MS-B86bl gives Na3SmBr6 (space group R-3) (remark: doubtful: it includes the strain energy of another functional's geometry) an enthalpy of formation of -1.66 eV atom⁻¹. PBEsol gives USiS (space group P4/nmm) a density of states within about 0.4 eV of the Fermi energy of 1.589 states/eV per atom, a spin polarization P close to the Fermi level of 51.64 % and a maximum atom-resolved spin moment of 1.372 Bohr magnetons. r2SCAN+rVV10 predicts that the (010) facet of Zr2CoNi (space group P21/m) (d_slab = 8.0 Å) has a WF of 4.07 eV. LDA gives silicon on the aluminum site (Si_Al) in Y3RhIn2Al3 (space group P31m) (1 in every 9 substituted) (remark: doubtful: it includes the strain energy of another functional's geometry) a substitution energy E_sub of 0.04 eV. HSE06 predicts that antimony on the bismuth site (Sb_Bi) in Cu2BiO4 (space group C2/c) (1 in every 4 substituted) has a density of states within about 0.4 eV of the Fermi energy of 0.011 states/eV per atom, a net magnetic moment of the simulation cell (spin only) of 6 Bohr magnetons and a maximum atom-resolved spin moment of 0.712 Bohr magnetons. PBEsol gives the (101) facet of RaCd2P2 (space group I4/mmm) (d_slab = 12.2 Å) an E_vac − E_CBM of 4.00 eV. mBEEF predicts that a neutral vacancy on the tin sublattice (V_Sn) in Ni9Sn2Sb (space group I4/mmm) (48-atom host supercell, chemical potentials taken from the elemental phases) (remark: doubtful: it includes the strain energy of another functional's geometry) has an energy of formation of 3.30 eV. r2SCAN gives Na2LiCa6N3Se3 (space group C2/m) an average bond length from Li to its 2 closest atoms of 1.979 angstrom and an average bond length from Na to its 2 closest atoms of 2.305 angstrom. PBEsol predicts that Rh3Ni (space group Pm-3m) has a cell length a of 3.722 angstrom, a density of 11.83 g/cm³, an average nearest-neighbor distance ⟨dNN⟩ of 2.632 angstrom and a shortest interatomic distance d_min of 2.632 angstrom. PET-OMat-S (machine-learned potential) gives NiSn4 (space group Ccce) a cell volume per atom of 23.4 Å3/atom. r2SCAN-L predicts that AlGaS2Se (space group Cc) has a calculated VBM–CBM gap of 2.72 eV. r2SCAN predicts that neutral zinc on the platinum site (Zn_Pt) in PtAu2Zn (space group P4/mmm) (32-atom host supercell) has a density of states within about 0.4 eV of the Fermi energy of 0.230 states/eV per atom.